## SrRh2Sn2(101) [#139], slab thickness = 12.3 Å
MS-PBEl results
remark: doubtful: it includes the strain energy of another functional's geometry
γ_surf: 1.17 J m-2

## BaSrSn2F12 [#166]
PET-MAD-S 1.6 (machine-learned potential) results
remark: doubtful: the cell and its end members may not have kept one structure
enthalpy of mixing ΔH_mix from the R-3m end members BaSnF6 and SrSnF6: 0.125 meV per atom

## PtSbAs [#198]
HSE06 results
remark: doubtful: it includes the strain energy of another functional's geometry
ΔEf: -0.65 eV/atom

## La8P3NS3 [R-3m], Te substituting for S, 1 in 6
HSE06 results
ΔE_sub: 1.56 eV

## RbBe4P3 [#12]
CAM-B3LYP results
computed band-gap energy: 4.03 eV

## strontium metavanadate [#15]
PET-OMat-S (machine-learned potential) results
remark: without LO-TO splitting
highest optical phonon frequency at Γ: 942 cm-1

## Ga2Al2B2As5P [#5]
vdW-DF2 results
remark: doubtful
conduction-band effective mass: 0.37 mₑ

## Y2RuNi [#123]
LDA results
density of states within about 0.4 eV of the Fermi energy: 0.487 states/eV per atom

## ZrNiB4 [#65]
MS-PBEl results
density of states within about 0.4 eV of the Fermi energy: 0.301 states/eV per atom

## Co3GaAl2 [P4/mmm], Hg substituting for Ga, 1 in 4
r²SCAN+rVV10 results
density of states within about 0.4 eV of the Fermi energy: 0.459 states/eV per atom

## Pd3Ag(0001) [#194], slab thickness = 9.1 Å
vdW-DF-cx results
work function Φ: 5.19 eV

## IrF4 [Fdd2], (100) surface, 9.4 Å film
HISS results
highest spin magnetic moment among all atomic sites: 1.702 μ_B